Simulation summary

According to HSE06 hybrid DFT, intralayer interstitial Co in free-standing monolayer SnS₂ (1T phase) (remark: the same atoms are lower as another defect; a charge between them is left out, and may be lower; such values missed their lab check) has an E(2+/0) - E_VBM of 1.27 eV, an E_CBM - E(2+/0) of 1.25 eV and an absolute (+2/0) transition level (vacuum level = 0) of -6.17 eV.
At the PBEsol ΔSCF on r2SCAN+rVV10 geometries level, a Si atom (in C4H12NSi; bonded to N and 2 C, and to O of the surface) of the adsorbed product of the step O-H* + SiMe2(NMe2)2 → O-SiMe2(NMe2)* + HNMe2 on OH-terminated α-cristobalite SiO₂(101) bearing 4.9 single Si–OH groups per square nanometer (coverage = 0.61/nm2) (remark: not checked against measurements; the product may have lower forms) shows a XPS chemical shift of Si 2p3/2 relative to silicon bonded to 2 N and 2 C in gaseous BDMADMS of 1.04 eV.